- InGa2Al3As6 in Pm, No. 6: DFT-PBEsol shortest In nearest-neighbour distance 2.579 angstrom, largest In–ligand distance in the first coordination shell 2.607 angstrom
- In3Ga3N4Sb2 in Cm: DFT-PBEsol shortest In nearest-neighbour distance 2.146 angstrom, largest In–ligand distance in the first coordination shell 2.219 angstrom
- In2GaAlS6 in Cm, No. 8: DFT-PBEsol shortest In nearest-neighbour distance 2.485 angstrom, largest In–ligand distance in the first coordination shell 2.957 angstrom
- ordered InTe0.5Se0.5 in Cm, No. 8: PBE+D3(BJ) shortest In nearest-neighbour distance 2.699 angstrom, largest In–ligand distance in the first coordination shell 2.910 angstrom
- In3GaPAs3 in Pm, No. 6: DFT-PBEsol shortest In nearest-neighbour distance 2.532 angstrom, largest In–ligand distance in the first coordination shell 2.642 angstrom
- In4Ga3As3Sb4 in Cm, No. 8: DFT-r2SCAN shortest In nearest-neighbour distance 2.646 angstrom, largest In–ligand distance in the first coordination shell 2.828 angstrom
- YSc3InN5 in Cm, No. 8: DFT (LDA) shortest In nearest-neighbour distance 2.253 angstrom, largest In–ligand distance in the first coordination shell 2.418 angstrom
- In2Ga3P2As3 in Cm, No. 8: DFT-PBEsol shortest In nearest-neighbour distance 2.534 angstrom, largest In–ligand distance in the first coordination shell 2.624 angstrom
- InCu7O4 in P2/m, No. 10: DFT-PBE shortest In nearest-neighbour distance 2.486 angstrom, largest In–ligand distance in the first coordination shell 2.486 angstrom
- ordered In0.5Ga1.5O3 in Cm, No. 8: DFT-PBEsol shortest In nearest-neighbour distance 2.107 angstrom, largest In–ligand distance in the first coordination shell 2.196 angstrom
- ScAlIn2N4 in P2/m: DFT-PBE shortest In nearest-neighbour distance 2.280 angstrom, largest In–ligand distance in the first coordination shell 2.368 angstrom
- In6PAs2Sb3 in Cm: DFT-r2SCAN shortest In nearest-neighbour distance 2.645 angstrom, largest In–ligand distance in the first coordination shell 3.227 angstrom
- indium oxide (In2O3) in C2/m, No. 12: DFT-PBEsol shortest In nearest-neighbour distance 2.063 angstrom, largest In–ligand distance in the first coordination shell 2.306 angstrom
- In2Ga3AlAs6 in Cm, No. 8: DFT-PBEsol shortest In nearest-neighbour distance 2.577 angstrom, largest In–ligand distance in the first coordination shell 2.621 angstrom
- ordered In0.8Al0.2As in Cm, No. 8: DFT-PBEsol shortest In nearest-neighbour distance 2.624 angstrom, largest In–ligand distance in the first coordination shell 2.645 angstrom
- AuAg2In in P3m1, No. 156, (11-20) biaxial strain, ε = +2.4%: DFT-PBE (remark: doubtful) shortest In nearest-neighbour distance 2.979 angstrom
- monoclinic indium germanate: DFT-PBEsol shortest In nearest-neighbour distance 2.124 angstrom, largest In–ligand distance in the first coordination shell 2.213 angstrom
- In2GaN3 in Cm: DFT-PBEsol shortest In nearest-neighbour distance 2.118 angstrom, largest In–ligand distance in the first coordination shell 2.190 angstrom
- ScInYGaN4 in P2/m, No. 10: DFT-PBEsol shortest In nearest-neighbour distance 2.234 angstrom, largest In–ligand distance in the first coordination shell 2.434 angstrom
- Zr4Co2In5 in P2/m, No. 10: DFT-PBEsol shortest In nearest-neighbour distance 2.774 angstrom, largest In–ligand distance in the first coordination shell 3.305 angstrom
- Sc2InN3 in C2/m: DFT-PBE shortest In nearest-neighbour distance 2.310 angstrom, largest In–ligand distance in the first coordination shell 2.343 angstrom
- In3Se2S in Cm, No. 8: PBE+D3(BJ) shortest In nearest-neighbour distance 2.541 angstrom, largest In–ligand distance in the first coordination shell 2.799 angstrom
- ordered In0.875Al0.125N in Pm, No. 6: DFT-r2SCAN shortest In nearest-neighbour distance 2.130 angstrom, largest In–ligand distance in the first coordination shell 2.256 angstrom
- In2Ga2NAs3 in Pm, No. 6: DFT-PBEsol shortest In nearest-neighbour distance 2.179 angstrom, largest In–ligand distance in the first coordination shell 2.214 angstrom
- InGaAlP3 in Cm, No. 8: DFT-PBEsol shortest In nearest-neighbour distance 2.517 angstrom, largest In–ligand distance in the first coordination shell 2.545 angstrom
- In5GaSb6 in Pm, No. 6: DFT-PBEsol shortest In nearest-neighbour distance 2.801 angstrom, largest In–ligand distance in the first coordination shell 2.851 angstrom
- Ni2InSb in P21: DFT-PBE shortest In nearest-neighbour distance 2.625 angstrom, largest In–ligand distance in the first coordination shell 3.289 angstrom
- ScCu2InO4 in C2/m, No. 12: DFT-PBEsol shortest In nearest-neighbour distance 2.166 angstrom, largest In–ligand distance in the first coordination shell 2.193 angstrom
- InGa2AlO6 in Cm, No. 8: DFT-PBE shortest In nearest-neighbour distance 2.128 angstrom, largest In–ligand distance in the first coordination shell 2.222 angstrom
- InGa2N3 in Cm: DFT-PBEsol shortest In nearest-neighbour distance 2.117 angstrom, largest In–ligand distance in the first coordination shell 2.159 angstrom
- InGaAl2O6 in Cm, No. 8: DFT-PBEsol shortest In nearest-neighbour distance 2.095 angstrom, largest In–ligand distance in the first coordination shell 2.205 angstrom
- In2GaYN4 in Pm, No. 6: DFT-r2SCAN shortest In nearest-neighbour distance 2.156 angstrom, largest In–ligand distance in the first coordination shell 2.182 angstrom